Calculated properties

PBEsol run on Hf2V3N5 (hafnium vanadium nitride) (space group R-3m, #166), (0001)-plane biaxial strain: +1.6% (remark: doubtful) finished: strain energy = 7.472 meV/atom